First-principles data

Within rev-vdW-DF2, Al(dmap) adsorbed on Cu(111) (dmap: 1-dimethylamino-2-propoxide) is found to have a shortest bond from adsorbate Al to surface Cu of 2.44 Å, a longest C-C bond length within the adsorbate of 1.53 Å, a Al-O bond length within the adsorbate of 1.75 Å, a C-O bond length within the adsorbate of 1.41 Å, a Al-N bond length within the adsorbate of 2.12 Å and a longest C-N bond length within the adsorbate of 1.49 Å.
Within rev-vdW-DF2, surface-bound Al(C2H5)2 on aluminum-terminated θ-CuAl2(001) is found to have a shortest bond from adsorbate Al to surface Cu of 2.51 Å, a shortest bond from adsorbate Al to surface Al of 2.64 Å, a shortest bond from adsorbate C to surface Al of 2.29 Å, a longest Al-C bond length within the adsorbate of 2.15 Å and a C-C bond length within the adsorbate of 1.53 Å.